DFT results

Q: What does HISS give for a (100) slab of AuIn8 (space group I4/mmm) (19.6-Å-thick slab)?
A: The work function Φ is 3.96 eV.